When the (V_O + H) complex near the SiO2/4H-SiC interface, polar faces (depth 0.7 Å from interface 2 into amorphous SiO2, 4H-SiC C face (000-1)) is calculated with r²SCAN (remark: one site in one model; not checked against measurements), the binding energy (positive if bound) relative to interstitial H 7.0 Å into the 4H-SiC (Fermi level at the VBM of 4H-SiC) is 2.04 eV, the binding energy (positive if bound) relative to interstitial H 7.0 Å into the 4H-SiC (Fermi level at mid-gap of 4H-SiC) is 2.40 eV and the binding energy (positive if bound) relative to interstitial H 7.0 Å into the 4H-SiC (Fermi level at the CBM of 4H-SiC) is 1.61 eV.